compound  space group  theory  result
BiAuEuSr  F-43m  r2SCAN+rVV10  m(Eu) 6.92 μ_B; m(Bi) -0.06 μ_B
PuPdKS3  Cmcm  DFT (r2SCAN)  net magnetization 0.0 μ_B/atom
In4AsSe3  I4/mmm  r2SCAN+rVV10  partial DOS of In 5s states at EF per eV and In atom 0.27; partial DOS of In 5p states at EF per eV and In atom 0.13; partial DOS of As 4s states at EF per eV and As atom 0.023; partial DOS of As 4p states at EF per eV and As atom 0.21; partial DOS of Se 4p states at EF per eV and Se atom 0.23
Ti2PaNa2S6  C2/m  DFT (r2SCAN)  E_form -1.7 eV per atom
GaAgTeS  I212121  r2SCAN + spin-orbit coupling  spin-splitting energy ΔE (VB) 5 meV; α (VB spin splitting) 0.19 eV Å; CB spin splitting 0.00 meV; coefficient α of the linear-in-k spin splitting in the conduction band 0.06 eV Å
TlCaH  P4/nmm  DFT (r2SCAN)  Tl 6s electron count per atom (filled states) 1.6; Tl 6s-band center vs. EF (occupied states) -6.18 eV; Tl 6p electron count per atom (filled states) 2.1; Tl 6p-band center vs. EF (occupied states) -2.22 eV; H 1s electron count per atom (filled states) 1.6; H 1s-band center vs. EF (occupied states) -4.24 eV
C9H8S3  P212121  r2SCAN+rVV10  energy separation between the two highest valence bands 0.00 eV
InNaTe  Cmcm  r2SCAN+rVV10  mh* (∥ c) 0.035 m0; mh* along b 0.71 m0; mh* (∥ a) 2.9 m0